DFT results

When RuO₄ on amorphous SiO₂ with 4.1 Si-CH₃ groups/nm² (not dissociated, surface concentration 0.69E14 cm-2) is calculated with RPA@PBEsol//r²SCAN+rVV10 (remark: not checked against measurements; one small patch, and a learned potential made the glass; at best metastable, as a reacted form is lower in r2SCAN+rVV10), the Ead (negative values indicate attraction to the surface) is -0.39 eV.
We ran ωB97M-V//r²SCAN+rVV10 on (1,3-cyclohexadiene)(methylcyclopentadienyl)iridium adsorbed on hydroxylated α-Al2O3(0001), with 15.3 bridging OH per nm² (not dissociated, surface concentration 0.73E14 cm-2) (remark: not checked against measurements) and found that its Ead (negative values indicate attraction to the surface) is -0.98 eV.
We ran RPBE//rev-vdW-DF2 on atomic Br adsorbed on Mo(110) precovered with 6.2 Br per nm² (1.12 nm² cell) (remark: the same calculation in rev-vdW-DF2 missed its lab check on clean surfaces) and found that its adsorption energy, with more negative values meaning stronger binding is -2.98 eV and its ΔE_ads relative to the clean surface (positive = weaker adsorption) is 0.47 eV.
When 1,2,4-triazole adsorbed on hydroxylated monoclinic HfO2(-111), with 2.3 terminal OH and 2.3 bridging OH per nm² (not dissociated, surface concentration 0.76E14 cm-2) is calculated with RPBE-D3//r²SCAN+rVV10 (remark: not checked against measurements), the Ead (negative values indicate attraction to the surface) is -1.38 eV.
When MgCp2 adsorbed on Si(110), with one H on each top Si atom (not dissociated, surface concentration 0.80E14 cm-2) is calculated with r²SCAN+rVV10 (remark: not checked against measurements), the Ead (negative values indicate attraction to the surface) is -0.40 eV.